We ran PBEsol ΔSCF on r2SCAN+rVV10 geometries on a surface Mo atom (bonded to 10 Mo, and to 3 C of the adsorbate; 0.1 Å above the adsorbate-free surface's top heavy atom) beside the adsorbed product of the step RuCp2 → Ru(C5H5)* + C5H5* on pristine molybdenum (110) substrate (at a coverage of 0.89/nm²) (remark: its lab check passed, but had no case like this; the product may have lower forms) and found that its core-level Mo 3d5/2 binding energy (from the Fermi level, calibrated to one measured line) is 227.77 eV and its core-level Mo 3d5/2 binding-energy shift (relative to the substrate's own line) is -0.12 eV.